First-principles data

- HfIrGa2 [Cmcm]: r²SCAN average QTAIM charge of Hf 1.72 e, average QTAIM charge of Ir -1.79 e, average QTAIM charge of Ga 0.03 e